Calculated properties

* YScZr6Cu4 in I4mm, tetragonal: DFT-r2SCAN formation energy per atom -0.10 eV atom⁻¹
* beta-sodium azide, neutral O interstitial defect (O(i)), 32-atom cell: DFT-r2SCAN (remark: doubtful) largest single-site spin moment (m_max) 0.570 μ_B
* (0001)-oriented VW8Mo4 surface in R-3m, rhombohedral, 11.7 Å film: optPBE-vdW (remark: doubtful: it includes the strain energy of another functional's geometry) E_surf 3.33 J m⁻²
* (110)-oriented Ca4PdAg surface in P4/mcc, tetragonal, 10.4 Å film: HISS work function 2.81 eV
* Sr6Te5Se in C2/m, monoclinic: BEEF-vdW mh* (harmonic average over directions) 0.386 m0
* TaNb2Fe8Al in P3m1, trigonal, Cu substitutional on Fe (Cu(Fe)) (site 2 of 4), 1 in 24: DFT-r2SCAN unit-cell edge length a 4.830 Å, c 7.888 Å, average distance from the impurity site to the 12 nearest atoms 2.635 Å, relative change in volume per atom -0.273 %
* BaSiF6 in Fm-3m, (110) surface, 6.0 Å film: DFT-HSE06 E_vac − E_CBM 1.99 eV
* Sr2Pd4AuGa3 in P-4m2, tetragonal, neutral missing Sr atom (V(Sr)), 30-atom cell: DFT-PBEsol mean density of states in a window of roughly ±0.4 eV centred on EF 0.440 states/eV per atom
* NiSn2 in Fm-3m, cubic, neutral Sn antisite on the Ni site (Sn(Ni)), 24-atom cell, Sn-rich: DFT-HSE06 (remark: doubtful: it includes the strain energy of another functional's geometry) formation energy E_f 2.54 eV
* NbWMo2Se8 in Cm, monoclinic, neutral Se antisite on the Mo site (Se(Mo)) (site 2 of 2), 24-atom cell, from the pure elements: PET-OMat-S (machine-learned potential) (remark: doubtful: it includes the strain energy of another functional's geometry) formation energy E_f 4.57 eV
* (10-11)-oriented ThCd2 surface in P6/mmm, hexagonal, 13.3 Å film: DFT-r2SCAN (remark: doubtful) mean density of states in a window of roughly ±0.2 eV centred on EF 0.758 states/eV per atom
* KFeFCl2 in P4/mmm, tetragonal: HSE12 theoretical HOMO-LUMO gap 5.076 eV, largest single-site spin moment (m_max) 3.682 μ_B
* NbMo3Se6Te2 in P3m1, trigonal: OFR2 mean density of states in a window of roughly ±0.4 eV centred on EF 0.258 states/eV per atom
* BaPt4In in F-43m, cubic: optB88-vdW (remark: doubtful) mean density of states in a window of roughly ±0.4 eV centred on EF 0.363 states/eV per atom
* (11-20)-oriented CoNi2Zn surface in R-3m, rhombohedral, 5.0 Å film: DFT-r2SCAN mean density of states in a window of roughly ±0.2 eV centred on EF 0.855 states/eV per atom, spin polarisation in the vicinity of the Fermi level -67.14 %, largest single-site spin moment (m_max) 2.130 μ_B
* PtVMoSe6 in Cm, monoclinic, two-dimensional crystal, 1 layer: rMS-RPBEl work function 5.29 eV
* In5AlP2As4 in P3m1, Ti substituting for In (site 2 of 5), 20% Ti: DFT-HSE06 theoretical HOMO-LUMO gap 0.000 eV, total magnetization of the cell 1 μ_B, largest single-site spin moment (m_max) 0.913 μ_B
* CaZrSi2O7 in C2: HSE06+BSE binding energy of the first direct exciton 1.373 eV, photon energy of the first optically allowed exciton resonance 5.436 eV, refractive index n at 589 nm with electron-hole interaction 1.858; vs measured: refractive index 1.736 (gittinsite, at 589 nm)
* (100)-oriented RbMgSb surface in P4/nmm, tetragonal, 21.8 Å film: DFT-HSE06 theoretical band-gap energy 1.50 eV
* TaNbMoP3 in P3m1, W substituting for Ta, 1 in 4: DFT-r2SCAN unit-cell edge length a 3.290 Å, c 9.768 Å, average distance from the impurity site to the 6 nearest atoms 2.492 Å, relative change in volume per atom -0.776 %
* Sc5Co in C2/m, (110) surface, 12.4 Å film: HSEsol work function 2.88 eV
* ZrCo3Ni3Si6 in Cmm2, orthorhombic: DFT-PBEsol formation energy per atom -0.67 eV atom⁻¹
* ScMnGe in P4/nmm, (001) surface, 6.7 Å film: DFT-PBEsol total magnetic moment per atom 0.67 μB per atom
* TiTaNbMo6 in Fmm2, orthorhombic: SevenNet-0 (machine-learned potential) frequency of the lowest Γ-point optical mode (negative values denote imaginary frequencies) 73.46 cm^-1
* Nb12Pd3In in Pmmm, orthorhombic, neutral missing Pd atom (V(Pd)) (site 1 of 2), 32-atom cell, from the pure elements: DFT-PBEsol formation energy E_f 3.90 eV
* CsNdHgSe3 in Cmcm, orthorhombic: HSE03 largest single-site spin moment (m_max) 3.006 μ_B
* SrMnNiGe2 in I-4m2: DFT-PBEsol frequency of the lowest Γ-point optical mode (negative values denote imaginary frequencies) 86.56 cm^-1
* La3Pd2Ag in R-3c: DFT-PBEsol K0 62 GPa
* magnesium acetylide in P42/mnm, tetragonal, Zr substitutional on Mg (Zr(Mg)), 1 in 16: DFT-HSE06 theoretical largest energy gap near the Fermi level 2.616 eV, theoretical HOMO-LUMO gap 0.815 eV
* Ca3Zn2Ga in P4/mmm, tetragonal: DFT-PBEsol mean atomic volume 23.6 Å3/atom
* Ca2MgSe3 in Immm, S substituting for Se (site 2 of 2), 1 in 15: DFT-HSE06 theoretical largest energy gap near the Fermi level 3.276 eV, theoretical HOMO-LUMO gap 3.276 eV
* SrAgCu in P-6m2, hexagonal: DFT-HSE06 (remark: doubtful: it includes the strain energy of another functional's geometry) formation energy per atom -0.14 eV atom⁻¹